Within PET-MAD-S 1.6 (machine-learned potential), CdAl4As4S (space group R3m) ((0001) biaxial strain, ε = +0.75%) is found to have an atomic volume of 23.6 Å³ per atom.
Within DFT (PBEsol), CaMnSe2O8 (space group C2/m) is found to have a conduction-band effective mass of 0.55 m₀.
mercuric hexafluorosilicate (HgSiF6) (space group R-3) was studied in DFT (PBEsol), where its elastic constant C33 equals 58.19 GPa, its elastic constant C44 equals 22.05 GPa, its Hill-averaged Poisson ratio equals 0.268, its polycrystalline longitudinal sound velocity equals 2.796 km s⁻¹, its polycrystalline transverse sound velocity equals 1.574 km s⁻¹ and its Debye temperature derived from elastic moduli equals 222.8 K.
Sc4As3S (space group Cmmm) (lattice fixed to that of Sc4As3Se) was studied in DFT (PBEsol) (remark: without LO-TO splitting), where its maximum zone-center phonon frequency (no LO-TO splitting) equals 275 cm-1.
LiCdPTe4 (space group I-4) was studied in r2SCAN meta-GGA (remark: without LO-TO splitting), where its maximum zone-center phonon frequency (no LO-TO splitting) equals 353 cm-1.
HfPd2Al (space group P63/mmc) was studied in HSE06 hybrid DFT, where its N(E) within ~0.4 eV of EF equals 0.386 states/eV per atom.
HfSn2S6 (space group P-31m) (on the lattice of HfTi2S6) was studied in r2SCAN+D3(BJ) (remark: without LO-TO splitting), where its maximum zone-center phonon frequency (no LO-TO splitting) equals 371 cm-1.
half-Heusler HfRhAs was studied in DFT (PBEsol) (remark: doubtful: two programs disagree under PBEsol), where its conduction-band effective mass equals 0.16 m₀.